crystal; space group; functional; G-modulus [GPa]; E [GPa]; Poisson's ratio σ; volumetric mass density [g/cc]; bulk modulus [GPa]; universal elastic anisotropy index
Mg2N3P; Cmc21, #36; r2SCAN; 94.3; 237; 0.26; 3.12; 159; 0.45